At the ωB97X-D3(BJ) level, the W(OSiH2OSiH2OH)F5···HF product complex formed from WF6 and HOSiH2OSiH2OH in the gas phase (singlet; path: proton relay through the neighboring OH; second reactant: a molecular model of a pair of neighbouring silanols; surface modeled: silica) shows a W-F distance (bond that the reaction breaks) of 4.02 Å, a W-F Mayer bond order (bond that the reaction breaks) of 0.03, a H-O distance (shorter bond that the reaction breaks) of 1.70 Å, a H-O Mayer bond order (shorter bond that the reaction breaks) of 0.09, a H-O distance (longer bond that the reaction breaks) of 3.43 Å and a H-O Mayer bond order (longer bond that the reaction breaks) of 0.00.
At the ωB97X-D3(BJ) level, gaseous WF3 (name: tungsten trifluoride) (remark: a ground state's spin is unsure) shows a W-F distance (center to ligand) of 1.874 Å and a F-W-F angle of 120 degrees.